Calculated properties

At the r²SCAN+rVV10 level, acetylacetone (enol) adsorbed on hydroxylated monoclinic ZrO2(-111), with 2.3 terminal OH, 2.3 bridging OH and 2.3 H2O per nm² (coverage 0.75 per nm², intact) (remark: at best metastable, as a reacted form is lower in r2SCAN+rVV10) shows a shortest O-Zr bond length between adsorbate and surface of 2.28 Å, a shortest O-H···O hydrogen bond length, from surface H to acceptor O of 1.87 Å, a largest O-H bond length change upon adsorption of -0.036 Å and a largest change in d(C–C) from the free to the adsorbed molecule of -0.014 Å.